First-principles data

crystal, symmetry, method, heat of formation [eV per atom]
orthorhombic Ni2MnLu2, Immm, PBEsol, -0.29
PtSn4-type Sn4Ir, -, PBEsol, -0.25